{"formula": "MoNbS2Se2", "sg": "P-6m2, hexagonal", "case": "neutral Mo-site vacancy, 24-atom cell, from the pure elements", "xc": "PET-OMAD-S (machine-learned potential)", "remark": "doubtful: it includes the strain energy of another functional's geometry", "defect formation enthalpy ΔHf [eV]": 5.23}